Simulation summary

According to MS1, neutral Ge on the Al site in Sr₂AlGeAs (space group #2) (30-atom supercell, referenced to the pure elements) (remark: doubtful: it includes the strain energy of another functional's geometry) has an E_form of 0.58 eV.